compound  space group  case  functional  result
V2Pt  Fmmm  (001) surface, 5.9 Å film  GGA-PBEsol  surface energy per unit area 3.44 J m-2
CuHg2BSe3S  P1, #1  -  PET-MAD-S 1.6+D3(BJ) (machine-learned potential)  energy of mixing ΔE_mix (reference states: CuHg2BS4 and CuHg2BSe4, both in space group I-4) 1.800 meV per atom
Ni6BSn2(111)  Fm-3m, #225  4.3 Å slab  r2SCAN+rVV10  work function φ 4.85 eV
In3Ga5P7As  Cm, #8  -  DFT-LDA  computed max. energy gap near E_F 0.729 eV; computed HOMO-LUMO gap 0.729 eV